First-principles data

Cu3Au-type TiPt3 by DFT-r2SCAN -> shear modulus 119 GPa, Young's modulus 308 GPa, Poisson ratio 0.30, density 17.4 g/cm³, hydrostatic bulk modulus 259 GPa, universal anisotropy index 0.37
Ca3Mg7In4 (space group C2/m) by DFT-r2SCAN -> shear modulus 21.2 GPa, Young's modulus 53.6 GPa, Poisson ratio 0.27, density 3.42 g/cm³, hydrostatic bulk modulus 37.7 GPa, universal anisotropy index 1.6